DFT results

monoclinic Cu2GeS3 (space group Cc), (010) surface, 11.3 Å film by B3LYP -> electron affinity (EA) 4.28 eV
CdHgS2 (space group Pmn21), (100) surface, 6.3 Å film by r2SCAN -> electron affinity (EA) 4.16 eV